compound, case, theory, remark, ¹⁷O quadrupole coupling C_Q (eQV_zz/h) [MHz], η (EFG)
reduced-density amorphous InGaZnO4 (ρ = 5.24 g cm⁻³), "O atom (bonded to 1 In and 2 Ga; 3.19 Å from the defect) at interstitial H (charge -1; as H on metal; nearest metals Ga at 1.5 Å, Zn at 2.7 Å, Ga at 2.8 Å, Ga at 3.0 Å and In at 3.0 Å)", DFT (r2SCAN), such values missed their lab check; a learned potential made the glass; usually not the lowest form at this charge, 3.71, 0.49
amorphous In-Ga-Zn-O (In:Ga:Zn = 5:1:3), "O atom (bonded to 2 In and 2 Zn at 2.00 to 2.18 Å), quenched, defect-free, sample ID 1", DFT (r2SCAN), such values missed their lab check; a learned potential made the glass, 1.05, 0.21